amorphous-phase InGaZnO4, In atom (bonded to 5 O; 2.96 Å from the defect) at an O vacancy holding two H (charge +2; as one H on metal and a hydroxyl; the missing O was bonded to 1 In, 1 Ga and 1 Zn; nearest metals Zn at 1.9 Å, Ga at 2.0 Å, In at 2.5 Å, Ga at 2.7 Å and Ga at 3.1 Å)
functional: HSE06 on r2SCAN geometries
remark: such values missed their lab check, which had only other elements; a learned potential made the glass
quadrupole coupling C_Q of ¹¹⁵In: 183 MHz

amorphous In-Ga-Zn oxide (In:Ga:Zn = 3:1:2), In atom (bonded to 5 O; 3.74 Å from the defect) at an O vacancy holding one H (charge -1; as H on metal; the missing O was bonded to 4 In; nearest metals In at 1.9 Å, In at 2.0 Å, In at 2.3 Å, In at 2.3 Å and Ga at 3.5 Å)
functional: r2SCAN
remark: such values missed their lab check, which had only other elements; a learned potential made the glass; metals trap two of the electrons, and in HSE06 such forms are almost never as stable as charge +1
quadrupole coupling C_Q of ¹¹⁵In: 111 MHz
field-gradient asymmetry η: 0.82

amorphous-phase In2O3, In atom (bonded to 5 O; 2.87 Å from the defect) at an O vacancy (charge +2; the missing O was bonded to 3 In; nearest metals In at 2.5 Å, In at 2.9 Å, In at 3.2 Å, In at 3.6 Å and In at 3.8 Å)
functional: HSE06 on r2SCAN geometries
remark: such values missed their lab check, which had only other elements; a learned potential made the glass; includes a lasting rearrangement of the glass
quadrupole coupling C_Q of ¹¹⁵In: 305 MHz

a-InGaZnO (In:Ga:Zn = 2:1:2), In atom (bonded to 5 O; 3.82 Å from the defect) at interstitial H (charge -1; as a hydroxyl; nearest metals Zn at 2.4 Å, Ga at 2.5 Å, Ga at 2.6 Å, In at 2.8 Å and Ga at 2.8 Å)
functional: LAK on r2SCAN geometries
remark: such values missed their lab check, which had only other elements; a learned potential made the glass; the structure isn't a minimum in HSE06; it may ionize in a larger cell; metals trap two of the electrons, and in HSE06 such forms are almost never as stable as charge +1; includes a lasting rearrangement of the glass
quadrupole coupling C_Q of ¹¹⁵In: 103 MHz

amorphous In-Zn oxide (In:Zn = 1:1), In atom (bonded to 5 O; 2.98 Å from the defect) at interstitial H (charge -1; as a hydroxyl; nearest metals Zn at 2.0 Å, In at 2.4 Å, In at 2.7 Å, In at 2.7 Å and In at 3.0 Å)
functional: r2SCAN
remark: such values missed their lab check, which had only other elements; a learned potential made the glass; metals trap two of the electrons, and in HSE06 such forms are almost never as stable as charge +1
quadrupole coupling C_Q of ¹¹⁵In: 164 MHz
field-gradient asymmetry η: 0.36

a-InGaZnO (In:Ga:Zn = 4:1:1), In atom (bonded to 6 O at 2.06 to 2.54 Å), defect-free quenched configuration #1
functional: HSE06 on r2SCAN geometries
remark: such values missed their lab check, which had only other elements; a learned potential made the glass
quadrupole coupling C_Q of ¹¹⁵In: -215 MHz

amorphous In-Ga-Zn oxide (In:Ga:Zn = 2:1:1), In atom (bonded to 6 O at 2.10 to 2.65 Å), defect-free, quenched sample 6
functional: r2SCAN with semicore states
remark: such values missed their lab check, which had only other elements; a learned potential made the glass
quadrupole coupling C_Q of ¹¹⁵In: 282 MHz

a-In-Zn-O (cation ratio In:Zn = 1:3), In atom (bonded to 5 O at 2.09 to 2.16 Å), defect-free quenched configuration #2
functional: r2SCAN
remark: such values missed their lab check, which had only other elements; a learned potential made the glass
quadrupole coupling C_Q of ¹¹⁵In: 137 MHz
field-gradient asymmetry η: 0.41

amorphous In-Ga-Zn oxide (In:Ga:Zn = 3:1:1), In atom (neighbours O at 2.02, 2.03, 2.09 and 2.16 Å; nearest metal In at 3.23 Å; 2.1 Å from the defect) at an O vacancy (charge +2; the missing O was bonded to 3 In; nearest metals In at 2.1 Å, In at 2.2 Å, In at 2.3 Å, In at 3.2 Å and In at 3.3 Å)
functional: HSE06 on r2SCAN geometries
remark: such values missed their lab check, which had only other elements; a learned potential made the glass
quadrupole coupling C_Q of ¹¹⁵In: 334 MHz
field-gradient asymmetry η: 0.69

amorphous In-Zn oxide (In:Zn = 5:1), In atom (with a share of the trapped electrons; neighbours O at 2.12, 2.16 and 2.23 Å; nearest metal In at 2.84 Å; 2.12 Å from the defect) at an O vacancy (charge 0; the missing O was bonded to 4 In; nearest metals In at 2.1 Å, In at 2.2 Å, In at 2.6 Å, In at 2.7 Å and Zn at 3.3 Å)
functional: LAK on r2SCAN geometries
remark: such values missed their lab check, which had only other elements; a learned potential made the glass; the structure isn't a minimum in HSE06; the sign means little, as η is near 1
quadrupole coupling C_Q of ¹¹⁵In: -184 MHz
field-gradient asymmetry η: 0.88

amorphous In-Ga-Zn oxide (In:Ga:Zn = 10:1:1), In atom (bonded to 7 O at 2.09 to 2.58 Å), defect-free, quenched sample 3
functional: HSE06 on r2SCAN geometries
remark: such values missed their lab check, which had only other elements; a learned potential made the glass
quadrupole coupling C_Q of ¹¹⁵In: -217 MHz

a-InGaZnO (In:Ga:Zn = 2:3:1), In atom (bonded to 6 O at 2.10 to 2.49 Å), defect-free quenched configuration #1
functional: HSE06 on r2SCAN geometries
remark: such values missed their lab check, which had only other elements; a learned potential made the glass
quadrupole coupling C_Q of ¹¹⁵In: -191 MHz